| formula | case | theory | remark | closest approach of the molecule's O to any inhibitor H atom [Å] | height of the precursor's Ru relative to the undisturbed layer's topmost non-H atom [Å] | adsorbate net charge from Bader analysis [e] |
|---|---|---|---|---|---|---|
| bare Ru(0001) | RuO4 adsorbed on a full inhibitor layer of 3-hexyne (bound by hexyne → C6H9* + ½ H2; 3.2 per nm²), 1.57 nm² cell | r²SCAN+rVV10 | the adsorbed precursor is ionized, so this holds only at about one per cell | 2.32 | 1.7 | -0.58 |
| bare Cu(111) surface | tricarbonyl(trimethylenemethane)ruthenium adsorbed on a full inhibitor layer of butanethiol (bound by BuSH → C4H9S* + ½ H2; 6.1 per nm²), simulation cell cross-section 1.48 nm² | r²SCAN+rVV10 | - | 2.73 | 4.0 | -0.02 |
| pristine (100) surface of TiN | RuO4 adsorbed on a full inhibitor layer of ethanethiol (bound by EtSH → C2H5S* + ½ H2; 5.0 per nm²), simulation cell cross-section 1.78 nm² | r²SCAN+rVV10 | the adsorbed precursor is ionized, so this holds only at about one per cell | 2.46 | 1.5 | -0.45 |